- cuprite (Cu₂O), (Cl_O + V_O) complex, most stable configuration of each charge state: DFT-HSE06 (remark: not checked against measurements) relaxation volume ΔV_rel of the -1 charge state, Fermi energy at the valence band edge -9.8 Å^3, V_rel (q = -1, EF = CBM) -13.6 Å^3, minimum dE_f/dε over defect orientations for biaxial tensile strain in the (001) plane, q = -1, EF at the VBM 9 meV/%, upper bound over defect orientations of the formation energy change per unit tensile biaxial strain in the (001) plane, charge -1, Fermi level at VBM 46 meV/%, strain sensitivity of the defect formation energy under [110] uniaxial tensile stress, signed minimum over orientations (q = -1, Fermi level at VBM) -44 meV/%, maximum strain derivative of the defect formation energy over orientations, uniaxial tension along [110], charge state -1, Fermi level at the VBM 75 meV/%
- zinc-blende InP [F-43m], Sn on In's site next to a vacancy of P, charge +2, atom: In with 3 P at 2.50 to 2.51 Å, 2.9 Å from the defect: r2SCAN ΔSCF (remark: such values missed their lab check, which had only other elements; one k-point can split like atoms by about 0.3 eV) In 3d binding energy shift with respect to the pristine bulk 0.94 eV, initial-state In 3d binding-energy shift with respect to the pristine crystal 1.02 eV, final-state contribution to the In 3d core-level shift relative to the perfect crystal -0.08 eV
- T-phase (P42/nmc) HfO₂ (001) film with 6 layers of metal ions and vacuum on both sides, Miller indices refer to a 3.6 × 3.6 × 5.2 Å cell, 1 O per 25 Å² cell on each surface replaced by 2 Cl each: LDA on r2SCAN+rVV10 geometries (remark: not checked against measurements; it may have no barrier to the lower form; only metastable) surface energy per unit area (mean of both faces, relative to the crystal and free HCl and H2O at 0 K) 1.25 J/m^2, formation energy relative to bulk monoclinic P21/c and gas-phase HCl and H₂O at 0 K 445.7 meV per cation, magnitude of the vacuum-level offset between the two faces 0.00 eV
- gas-phase protolysis SiH(CH3)3 + CH3C(O)OH → Si(CH3)3(OC(CH3)(O)) + H2: r2SCAN-D4//ωB97X-D3(BJ) (remark: the same calculation in ωB97M-V missed its lab check on activation energies) ΔH‡(298 K) relative to separated reactants on the singlet surface 88.2 kJ/mol
- rutile SnO₂, point defect Co_Sn, neutral charge state, 1 unpaired electron, defect concentration 1 × 10²⁰ cm⁻³, T = 300 K, RTA: r2SCAN + T-matrix and Boltzmann transport (remark: this method missed its lab check; leaves out scattering by the defect's spin or reorientation) frequency up to which the spectral thermal conductivity integrates to 50% of κ_lat 2.7 THz, MFP below which phonons contribute 50% of the lattice thermal conductivity 90 nm
- NiHCl + H → NiCl + H₂ reaction with all species adsorbed on Ni(111): rev-vdW-DF2 Ni–H distance in the transition state, breaking bond 2.23 Å, dTS(H–H) of the forming bond 1.08 Å, rigid-slab imaginary frequency at the first-order saddle point, given as a positive number 657 cm⁻¹, transition-state net Bader charge of the adsorbate -0.30 e, change in forward activation energy on including zero-point energy -0.10 eV
- Al7BN8 [Cm], Sc on Al's site, an ordered alloy, on the 4b site with 4 N neighbours at a mean 1.90 Å: DD-RSH-CAM shortest Sc–N bond length, q = +2 1.99 Å, Δr(Sc) from the lattice site, q = +2 0.54 Å, shortest Sc–N bond length, q = 0 1.99 Å, Δr(Sc) from the lattice site, q = 0 0.09 Å, shortest Sc–N bond length, q = -1 2.05 Å, Δr(Sc) from the lattice site, q = -1 0.16 Å
- In-Zn-O in the amorphous phase (In:Zn at. ratio 1:2), O atom (bonded to 1 In and 3 Zn; 2.95 Å from the defect) at an O vacancy holding two H (charge 0; as two H on metals; the missing O was bonded to 2 In and 1 Zn; nearest metals Zn at 1.8 Å, In at 1.9 Å, In at 2.4 Å, In at 3.1 Å and Zn at 3.6 Å): LAK on r2SCAN geometries (remark: such values missed their lab check; a learned potential made the glass) ¹⁷O QCC (C_Q) 2.66 MHz